Relaxed structures from a DFT study of Ni substituting for Ru at the Σ7 (321)[-111] symmetric tilt grain boundary in CsCl-type RuAl

They can include metastable forms and reference structures, such as a clean host or a free molecule. Learned potentials proposed many of the starting structures, and made any amorphous part.

A periodic cell (Al90NiRu89), relaxed in r2SCAN with the first 24 atoms held:
180
Lattice="8.6113 -6.4441 0 6.889 6.4441 0 0 0 24.3946" pbc="T T T"
Ru 3.424 -1.049 1.202
Ru 8.591 -1.049 1.202
Ru 13.757 -1.049 1.202
Al 6.037 -1.088 1.291
Al 11.203 -1.088 1.291
Al 7.759 5.356 1.291
Al 5.936 -0.895 22.916
Al 11.103 -0.895 22.916
Al 7.659 5.549 22.916
Ru 3.324 -0.909 22.984
Ru 8.491 -0.909 22.984
Ru 13.658 -0.909 22.984
Al 4.276 -3.051 24.081
Al 9.443 -3.051 24.081
Al 5.999 3.393 24.081
Ru 6.864 -3.088 24.207
Ru 12.03 -3.088 24.207
Ru 8.586 3.356 24.207
Al 7.646 -5.486 24.324
Al 4.201 0.958 24.324
Al 9.368 0.958 24.324
Ru 1.652 1.001 24.379
Ru 6.818 1.001 24.379
Ru 11.985 1.001 24.379
Ru 8.753 -5.118 2.075
Ru 5.309 1.329 2.075
Ru 10.475 1.328 2.075
Al 2.759 1.322 2.185
Al 7.925 1.325 2.184
Al 13.092 1.322 2.184
Ru 5.085 -2.865 2.715
Ru 10.252 -2.865 2.716
Ru 6.807 3.581 2.718
Al 7.674 -2.835 2.766
Al 4.23 3.611 2.771
Al 9.397 3.611 2.771
Ru 1.727 -0.525 3.627
Al 4.321 -0.524 3.637
Ru 6.893 -0.523 3.623
Al 9.489 -0.523 3.636
Ru 12.061 -0.523 3.624
Al 14.656 -0.522 3.643
Al 9.533 -4.652 4.491
Ru 6.943 -4.637 4.468
Ru 3.499 1.806 4.469
Al 6.09 1.795 4.494
Ru 8.665 1.807 4.468
Al 11.256 1.795 4.491
Ru 3.434 -2.354 5.187
Al 6 -2.362 5.165
Ru 8.6 -2.355 5.181
Al 11.169 -2.361 5.168
Ru 5.157 4.089 5.188
Al 7.725 4.082 5.176
Al 2.599 -0.047 6.022
Ru 5.182 -0.045 6.021
Al 7.767 -0.044 6.017
Ru 10.351 -0.044 6.017
Al 12.935 -0.046 6.02
Ru 6.909 6.399 6.028
Al 7.807 -4.176 6.873
Ru 10.375 -4.179 6.857
Al 4.361 2.267 6.873
Ru 6.93 2.263 6.866
Al 9.526 2.27 6.872
Ru 12.097 2.264 6.861
Al 4.291 -1.877 7.566
Ru 6.88 -1.892 7.571
Al 9.458 -1.878 7.551
Ru 12.051 -1.894 7.583
Al 6.017 4.564 7.567
Ru 8.607 4.554 7.589
Al 0.873 0.422 8.43
Ru 3.456 0.43 8.418
Al 6.029 0.406 8.407
Ru 8.63 0.425 8.412
Al 11.202 0.408 8.403
Ru 13.799 0.426 8.416
Al 6.148 -3.685 9.254
Ru 8.716 -3.662 9.292
Al 11.305 -3.691 9.257
Ru 5.274 2.759 9.303
Al 7.869 2.759 9.264
Ru 10.441 2.755 9.3
Al 2.485 -1.426 9.921
Al 7.629 -1.425 9.893
Al 12.809 -1.43 9.901
Ru 5.087 -1.463 9.987
Ru 10.241 -1.449 9.977
Ru 6.812 4.991 9.99
Al 7.804 -5.45 10.723
Al 4.358 0.973 10.723
Al 9.514 0.983 10.732
Ru 1.784 1.011 10.832
Ru 6.959 0.989 10.805
Ru 12.12 1.004 10.804
Ru 6.896 -3.325 12.093
Ru 8.661 -0.966 12.12
Al 6.081 -0.919 12.122
Al 11.28 -0.925 12.11
Ru 13.825 -0.927 12.123
Al 6.028 3.102 12.092
Ru 8.604 3.125 12.096
Al 11.195 3.158 12.074
Al 7.815 5.561 12.137
Al 9.481 -3.414 12.199
Ru 3.436 -0.866 12.159
Ru 3.425 3.094 12.154
Ru 6.956 1.017 13.413
Ru 12.104 1.04 13.406
Al 7.794 -5.421 13.484
Ni 1.823 0.991 13.471
Al 4.357 1.027 13.507
Al 9.506 1.024 13.495
Ru 10.238 -1.39 14.245
Al 2.467 -1.389 14.35
Ru 5.079 -1.397 14.269
Al 12.79 -1.361 14.34
Ru 6.803 5.054 14.273
Al 7.623 -1.367 14.35
Ru 8.691 -3.63 14.893
Ru 5.241 2.836 14.906
Ru 10.423 2.818 14.922
Al 6.123 -3.634 14.967
Al 11.272 -3.637 14.952
Al 7.839 2.805 14.971
Al 0.852 0.507 15.809
Ru 3.423 0.507 15.792
Al 6.007 0.495 15.819
Ru 8.61 0.5 15.819
Al 11.185 0.488 15.82
Ru 13.784 0.499 15.804
Ru 12.014 -1.812 16.644
Ru 8.566 4.64 16.645
Al 4.259 -1.794 16.67
Ru 6.853 -1.812 16.652
Al 9.428 -1.805 16.663
Al 5.977 4.641 16.677
Al 7.771 -4.09 17.355
Ru 10.337 -4.092 17.365
Ru 6.891 2.35 17.372
Al 4.324 2.356 17.35
Al 9.489 2.362 17.361
Ru 12.058 2.352 17.371
Ru 8.593 -6.388 18.206
Al 2.566 0.057 18.199
Ru 5.147 0.057 18.205
Al 7.73 0.055 18.207
Ru 10.314 0.055 18.206
Al 12.9 0.056 18.199
Al 11.134 -2.251 19.042
Ru 3.397 -2.245 19.042
Al 5.967 -2.25 19.043
Ru 8.565 -2.248 19.041
Ru 5.117 4.196 19.043
Al 7.689 4.192 19.043
Ru 6.883 -4.525 19.766
Al 9.472 -4.536 19.757
Ru 3.44 1.919 19.765
Al 6.028 1.907 19.761
Ru 8.606 1.918 19.769
Al 11.194 1.908 19.759
Ru 1.684 -0.394 20.587
Al 4.276 -0.377 20.593
Ru 6.851 -0.395 20.59
Al 9.442 -0.379 20.592
Ru 12.018 -0.394 20.588
Al 14.609 -0.377 20.591
Al 7.633 -2.713 21.447
Al 4.188 3.731 21.449
Al 9.355 3.732 21.448
Ru 5.063 -2.703 21.47
Ru 10.23 -2.703 21.47
Ru 6.786 3.743 21.469
Al 2.63 1.48 22.09
Al 7.795 1.481 22.093
Al 12.963 1.48 22.091
Ru 8.639 -4.951 22.173
Ru 5.194 1.494 22.175
Ru 10.361 1.493 22.174

A periodic cell (Al90NiRu89), relaxed in r2SCAN with the first 24 atoms held:
180
Lattice="8.6113 -6.4441 0 6.889 6.4441 0 0 0 24.3946" pbc="T T T"
Ru 3.424 -1.049 1.202
Ru 8.591 -1.049 1.202
Ru 13.757 -1.049 1.202
Al 6.037 -1.088 1.291
Al 11.203 -1.088 1.291
Al 7.759 5.356 1.291
Al 5.936 -0.895 22.916
Al 11.103 -0.895 22.916
Al 7.659 5.549 22.916
Ru 3.324 -0.909 22.984
Ru 8.491 -0.909 22.984
Ru 13.658 -0.909 22.984
Al 4.276 -3.051 24.081
Al 9.443 -3.051 24.081
Al 5.999 3.393 24.081
Ru 6.864 -3.088 24.207
Ru 12.03 -3.088 24.207
Ru 8.586 3.356 24.207
Al 7.646 -5.486 24.324
Al 4.201 0.958 24.324
Al 9.368 0.958 24.324
Ru 1.652 1.001 24.379
Ru 6.818 1.001 24.379
Ru 11.985 1.001 24.379
Ru 8.755 -5.132 2.077
Ru 5.312 1.312 2.077
Ru 10.476 1.31 2.081
Al 2.76 1.309 2.179
Al 7.929 1.306 2.186
Al 13.094 1.306 2.185
Ru 5.096 -2.884 2.707
Ru 10.263 -2.88 2.709
Ru 6.819 3.561 2.706
Al 7.684 -2.849 2.764
Al 4.241 3.596 2.764
Al 9.407 3.594 2.766
Ru 1.738 -0.544 3.622
Al 4.334 -0.548 3.635
Ru 6.904 -0.547 3.622
Al 9.499 -0.546 3.64
Ru 12.071 -0.547 3.624
Al 14.666 -0.548 3.634
Ru 6.956 -4.663 4.464
Al 9.548 -4.67 4.486
Ru 3.51 1.779 4.451
Al 6.104 1.77 4.491
Ru 8.675 1.78 4.463
Al 11.266 1.768 4.491
Ru 3.454 -2.381 5.179
Al 6.016 -2.389 5.164
Ru 8.616 -2.383 5.184
Al 11.188 -2.394 5.17
Ru 5.178 4.06 5.182
Al 7.744 4.055 5.164
Al 2.621 -0.076 6.014
Ru 5.205 -0.075 6.017
Al 7.785 -0.075 6.014
Ru 10.374 -0.087 6.018
Al 12.952 -0.082 6.015
Ru 6.927 6.37 6.009
Al 4.369 2.226 6.827
Al 7.824 -4.218 6.865
Ru 10.392 -4.22 6.855
Ru 6.939 2.239 6.868
Al 9.548 2.231 6.856
Ru 12.117 2.229 6.857
Ru 12.103 -1.953 7.591
Al 4.32 -1.914 7.561
Ru 6.912 -1.936 7.575
Al 9.495 -1.923 7.568
Al 6.052 4.542 7.555
Ru 8.635 4.514 7.573
Al 0.888 0.354 8.406
Ru 3.504 0.414 8.411
Al 6.069 0.363 8.391
Ru 8.654 0.386 8.397
Al 11.228 0.358 8.4
Ru 13.814 0.378 8.405
Al 11.316 -3.725 9.246
Ni 5.283 2.709 9.214
Al 7.899 2.711 9.235
Al 6.158 -3.721 9.262
Ru 8.721 -3.743 9.287
Ru 10.459 2.708 9.278
Al 2.522 -1.475 9.894
Al 7.698 -1.464 9.9
Al 12.871 -1.496 9.912
Ru 5.126 -1.468 9.973
Ru 10.315 -1.504 9.976
Ru 6.834 4.875 9.973
Al 7.831 -5.551 10.713
Al 9.54 0.917 10.71
Al 4.395 0.97 10.71
Ru 1.828 0.948 10.786
Ru 12.157 0.939 10.79
Ru 6.948 0.988 10.751
Al 11.21 3.086 11.928
Ru 6.893 -3.333 12.029
Al 9.477 -3.349 11.956
Ru 3.443 3.1 12.026
Al 6.044 3.085 12.012
Ru 8.624 3.111 12.02
Al 6.111 -0.913 12.111
Al 11.257 -0.931 12.127
Al 7.818 5.507 12.109
Ru 3.495 -0.955 12.151
Ru 13.806 -0.972 12.169
Ru 8.643 -0.94 12.157
Ru 1.742 1.047 13.399
Ru 6.911 1.054 13.413
Ru 12.077 1.058 13.401
Al 7.746 -5.366 13.485
Al 4.304 1.077 13.489
Al 9.469 1.081 13.488
Ru 5.019 -1.331 14.255
Ru 10.184 -1.33 14.274
Ru 6.747 5.117 14.265
Al 2.407 -1.318 14.358
Al 7.573 -1.314 14.361
Al 12.736 -1.31 14.374
Ru 8.678 -3.567 14.905
Ru 5.225 2.879 14.906
Ru 10.4 2.874 14.908
Al 6.093 -3.595 14.958
Al 11.257 -3.6 14.956
Al 7.813 2.849 14.96
Al 0.828 0.54 15.824
Ru 3.422 0.542 15.814
Al 5.993 0.54 15.821
Ru 8.59 0.543 15.817
Al 11.161 0.54 15.827
Ru 13.757 0.544 15.816
Al 4.23 -1.766 16.675
Ru 6.819 -1.778 16.651
Al 9.394 -1.767 16.683
Ru 11.984 -1.779 16.657
Al 5.952 4.678 16.677
Ru 8.543 4.666 16.651
Al 7.753 -4.052 17.358
Ru 10.32 -4.06 17.373
Al 4.307 2.39 17.359
Ru 6.874 2.384 17.372
Al 9.475 2.392 17.358
Ru 12.042 2.385 17.372
Ru 8.574 -6.361 18.208
Al 2.547 0.084 18.206
Ru 5.129 0.084 18.207
Al 7.713 0.083 18.206
Ru 10.296 0.084 18.21
Al 12.881 0.085 18.206
Ru 3.38 -2.223 19.045
Al 5.951 -2.226 19.047
Ru 8.546 -2.223 19.048
Ru 5.102 4.221 19.046
Al 7.673 4.218 19.046
Al 11.117 -2.227 19.05
Ru 6.868 -4.504 19.769
Al 9.457 -4.517 19.761
Ru 3.424 1.94 19.769
Al 6.013 1.928 19.761
Ru 8.59 1.94 19.768
Al 11.18 1.929 19.761
Ru 1.673 -0.377 20.592
Al 4.265 -0.359 20.593
Ru 6.84 -0.376 20.593
Al 9.432 -0.359 20.595
Ru 12.007 -0.377 20.593
Al 14.599 -0.359 20.594
Al 7.622 -2.703 21.45
Al 4.178 3.741 21.449
Al 9.344 3.742 21.448
Ru 5.052 -2.69 21.469
Ru 10.219 -2.691 21.469
Ru 6.774 3.754 21.468
Al 2.624 1.491 22.095
Al 7.791 1.492 22.095
Al 12.957 1.492 22.095
Ru 8.633 -4.942 22.176
Ru 5.189 1.502 22.176
Ru 10.355 1.503 22.176

A periodic cell (Al90NiRu89), relaxed in r2SCAN with the first 24 atoms held:
180
Lattice="8.6113 -6.4441 0 6.889 6.4441 0 0 0 24.3946" pbc="T T T"
Ru 3.424 -1.049 1.202
Ru 8.591 -1.049 1.202
Ru 13.757 -1.049 1.202
Al 6.037 -1.088 1.291
Al 11.203 -1.088 1.291
Al 7.759 5.356 1.291
Al 5.936 -0.895 22.916
Al 11.103 -0.895 22.916
Al 7.659 5.549 22.916
Ru 3.324 -0.909 22.984
Ru 8.491 -0.909 22.984
Ru 13.658 -0.909 22.984
Al 4.276 -3.051 24.081
Al 9.443 -3.051 24.081
Al 5.999 3.393 24.081
Ru 6.864 -3.088 24.207
Ru 12.03 -3.088 24.207
Ru 8.586 3.356 24.207
Al 7.646 -5.486 24.324
Al 4.201 0.958 24.324
Al 9.368 0.958 24.324
Ru 1.652 1.001 24.379
Ru 6.818 1.001 24.379
Ru 11.985 1.001 24.379
Ru 8.755 -5.146 2.075
Ru 5.313 1.298 2.077
Ru 10.478 1.299 2.078
Al 2.761 1.293 2.184
Al 7.928 1.293 2.185
Al 13.094 1.294 2.184
Ru 5.102 -2.896 2.702
Ru 10.269 -2.895 2.698
Ru 6.824 3.548 2.7
Al 7.689 -2.862 2.754
Al 4.245 3.582 2.753
Al 9.411 3.582 2.754
Ru 1.741 -0.566 3.619
Al 4.336 -0.569 3.63
Ru 6.908 -0.565 3.621
Al 9.502 -0.567 3.632
Ru 12.074 -0.563 3.62
Al 14.669 -0.567 3.631
Ru 6.963 -4.684 4.457
Al 9.551 -4.697 4.473
Al 6.111 1.747 4.483
Al 11.277 1.747 4.486
Ru 3.521 1.759 4.455
Ru 8.687 1.759 4.458
Ru 3.458 -2.41 5.175
Al 6.025 -2.415 5.161
Ru 8.623 -2.407 5.175
Al 11.189 -2.414 5.152
Ru 5.181 4.036 5.173
Al 7.747 4.03 5.159
Al 2.622 -0.111 6
Ru 5.208 -0.109 6.008
Al 7.79 -0.11 6.01
Ru 10.373 -0.108 6.012
Al 12.958 -0.105 6.004
Ru 6.93 6.338 6.009
Ru 10.397 -4.249 6.827
Al 4.387 2.202 6.845
Ru 6.96 2.197 6.844
Al 7.831 -4.239 6.852
Al 9.553 2.201 6.853
Ru 12.124 2.197 6.851
Al 4.327 -1.958 7.564
Ru 6.915 -1.968 7.577
Al 9.491 -1.96 7.566
Ru 12.082 -1.96 7.559
Al 6.05 4.494 7.559
Ru 8.639 4.479 7.57
Al 0.909 0.339 8.395
Ru 3.495 0.342 8.375
Al 6.074 0.33 8.39
Ru 8.662 0.348 8.394
Al 11.238 0.332 8.397
Ru 13.833 0.354 8.387
Al 11.316 -3.781 9.185
Al 7.885 2.677 9.248
Al 6.157 -3.782 9.261
Ru 8.723 -3.786 9.277
Ru 5.282 2.668 9.263
Ru 10.447 2.658 9.27
Al 2.562 -1.515 9.904
Al 7.729 -1.518 9.91
Al 12.898 -1.507 9.874
Ru 5.166 -1.543 9.975
Ru 10.335 -1.543 9.98
Ru 6.891 4.917 9.968
Al 7.837 -5.6 10.724
Al 4.417 0.821 10.667
Al 9.57 0.853 10.719
Ru 1.857 0.902 10.792
Ru 7.008 0.888 10.777
Ru 12.169 0.86 10.794
Ni 3.483 3.017 11.66
Al 11.233 3.045 11.847
Al 9.507 -3.395 11.87
Al 6.067 3.039 11.858
Ru 6.919 -3.375 11.989
Ru 8.652 3.091 11.983
Al 11.301 -1.054 12.147
Al 6.132 -0.972 12.126
Al 7.823 5.48 12.135
Ru 13.799 -1.064 12.189
Ru 3.509 -0.994 12.198
Ru 8.692 -1.014 12.211
Ru 12.056 1.041 13.388
Ru 1.747 1.069 13.385
Ru 6.895 1.059 13.397
Al 7.728 -5.381 13.48
Al 4.289 1.143 13.454
Al 9.454 1.112 13.482
Ru 4.999 -1.275 14.274
Ru 10.163 -1.262 14.314
Ru 6.755 5.153 14.309
Al 2.393 -1.283 14.39
Al 7.544 -1.28 14.388
Al 12.739 -1.236 14.423
Al 6.08 -3.578 14.935
Ru 8.674 -3.532 14.875
Ru 5.228 2.939 14.888
Ru 10.396 2.909 14.902
Al 11.234 -3.569 15.011
Al 7.811 2.862 14.96
Al 0.838 0.587 15.834
Ru 3.43 0.577 15.809
Al 5.995 0.583 15.827
Ru 8.59 0.572 15.823
Al 11.168 0.59 15.843
Ru 13.766 0.587 15.832
Ru 6.805 -1.757 16.657
Al 9.381 -1.755 16.703
Al 4.218 -1.741 16.687
Ru 11.978 -1.748 16.673
Al 5.944 4.711 16.702
Ru 8.534 4.689 16.663
Al 7.755 -4.02 17.363
Ru 10.317 -4.038 17.394
Al 4.306 2.418 17.36
Ru 6.872 2.409 17.375
Al 9.474 2.417 17.361
Ru 12.044 2.414 17.378
Ru 8.573 -6.334 18.216
Al 2.548 0.104 18.206
Ru 5.126 0.105 18.209
Al 7.707 0.103 18.209
Ru 10.29 0.106 18.215
Al 12.877 0.108 18.218
Ru 3.375 -2.205 19.052
Al 5.946 -2.205 19.056
Ru 8.54 -2.205 19.058
Al 11.113 -2.206 19.06
Ru 5.098 4.237 19.056
Al 7.669 4.236 19.053
Ru 6.863 -4.486 19.775
Al 9.453 -4.501 19.773
Al 6.009 1.941 19.763
Al 11.175 1.944 19.763
Ru 3.42 1.956 19.773
Ru 8.584 1.956 19.771
Ru 1.673 -0.364 20.596
Ru 6.838 -0.362 20.598
Ru 12.004 -0.361 20.6
Al 4.264 -0.344 20.595
Al 9.429 -0.344 20.597
Al 14.597 -0.344 20.597
Ru 5.048 -2.682 21.471
Al 7.617 -2.696 21.454
Ru 10.215 -2.681 21.473
Al 4.173 3.748 21.453
Al 9.34 3.748 21.451
Ru 6.77 3.763 21.47
Al 2.625 1.5 22.099
Al 7.791 1.501 22.099
Al 12.958 1.501 22.101
Ru 8.633 -4.935 22.181
Ru 5.189 1.51 22.179
Ru 10.355 1.51 22.178
